At the r²SCAN level, Pt₄Sr₂Si₃ (I4̄m2) shows an a of 4.178 Å, a unit-cell parameter c of 20.11 Å, a crystal density of 9.838 g/cm3 and an average distance from each atom to its closest neighbor of 2.604 Å. At the HSE level, Ga₂ZnIr₂Co₂Ni (P4mm) shows a calculated energy gap of 0.0 eV. According to r²SCAN, ordered Ge₀.₇₅Si₀.₂₅ (C2/m) (+0.5% [100] uniaxial strain) has a longest Si–X distance (X = first-shell neighbor) of 2.422 Å. According to GGA-PBEsol, Mn₂N (P6₃/mmc) has a bulk modulus K of 353 GPa. At the PET-MAD-S 1.6 (machine-learned potential) level, BaCaBi (P4/nmm) shows a formation energy per atom of -1.0 eV per atom. According to GGA-PBEsol, Ta₄SrO₁₁ (P6₃22) (-1% [11̄00] uniaxial strain) has a harmonic average of the effective mass of holes over crystal directions of 1.274 m_0, a strain energy of 0.224 meV atom⁻¹ and a uniaxial stress (tension positive) of -0.588 GPa. According to HSE12s, W₃S₂Se₂Te₂ (P3m1) ((0001) plane strained biaxially by -3%) has a calculated lowest direct bandgap of 0.725 eV. At the GGA-PBEsol level, Ti₆O (P3̄1c) ((0001) plane strained biaxially by +1%) shows a calculated energy gap of 0.0 eV. According to PBEsol+DMFT, FePbIn₂Cl₆ (R3̄) (-1.6% [112̄0] uniaxial strain) has a long-time d-shell moment in the paramagnet (maximum over sites) of 3.833 μ_B and a maximum instantaneous local moment of a d shell of 3.856 μ_B. According to r²SCAN, ZrSrBaS₄ (I4mm) has a volume per atom of 27 Å³/atom. According to PET-OMat-S (machine-learned potential), Ni₅FeAs (P4/mmm) has a formation energy per atom of -0.1 eV per atom. According to r²SCAN, Sb4SeTe5 (Imm2) has a volume per atom of 31 Å³/atom. At the r²SCAN level, HgAg₂GeSe₄ (Pmn2₁) ((001) plane strained biaxially by -1%) shows a strain energy of 1.289 meV atom⁻¹ and a ⟨σ∥⟩ (tension positive) of -0.714 GPa. At the GGA-PBEsol level, Zn₂BeSe₂Te (P3m1) ((101̄0) plane strained biaxially by +0.75%) shows a calculated energy gap of 0.6 eV. At the HSE level, YbI₂ (Pnnm) (shear strain of +1.8% between the [001] and [100] directions) (remark: doubtful: two programs disagree under PBEsol; 4f levels left out) shows a calculated lowest direct bandgap of 4.652 eV. According to LDA, Ga₂PbPt₂ (P6₃/mmc) has a mean density of states in a window of roughly ±0.2 eV centred on EF of 0.357 states/eV per atom.